| Crystal | Space group | Functional | Remark | Result |
|---|---|---|---|---|
| BaSrCu2Si2 | P-3m1 | HISS | - | calculated Eg 0.00 eV |
| LuSi | Cmcm | PET-MAD-S 1.6 (machine-learned potential) | without LO-TO splitting | ω_max(Γ) 343 cm^-1 |